Calculated properties

Within HISS, C replacing O in monoclinic HfO2 (O site in a shell of 4 Hf, mean radius 2.20 Å, charge states +1 and 0 with net moments of 1 μB and 0 μB respectively, the +1 state being metastable) (remark: one charge is never the lowest (negative U); such barriers missed their lab check, and real ones can be far lower) is found to have an electron capture barrier E_b (classical, CCD, initial charge state q = +1) of 0.77 eV and a Marcus barrier for electron capture in charge state +1 of 0.65 eV.